Simulation summary

According to r2SCAN+rVV10, an O atom (bonded to S; accepting an H bond from O) of intact adsorbed SO2 on OH-terminated amorphous HfO2 (6.7 OH nm⁻²) (at a coverage of 0.84/nm²) (remark: one small patch, and a learned potential made the glass) has a r(O-S) of 1.47 Å, a H-bond distance as acceptor, measured to the H on the donor O of 1.76 Å and a vertical distance above the highest heavy atom of the adsorbate-free surface of -0.2 Å. At the r2SCAN+rVV10 level, an O atom (bonded to S, and to Ru of the surface) of intact adsorbed SOCl2 on Ru(0001) surface with a 1/4 ML p(2×2) oxygen adlayer in hcp hollow sites (at a coverage of 0.99/nm²) (remark: at best metastable, as a reacted form is lower) shows a r(O-S) of 1.48 Å, an adsorbate–surface O–Ru bond length of 2.22 Å and a vertical distance above the highest heavy atom of the adsorbate-free surface of 1.0 Å.